{"formula": "GaN (gallium nitride)", "case": "Agᵢ, total magnetization (μB): 1 for q = +2, 0 for q = +1", "xc": "HISS", "total mass-weighted distortion ΔQ (+2/+1) [amu^½ Å]": 2.06, "largest atomic displacement between the +2 and +1 charge states [Å]": 0.13}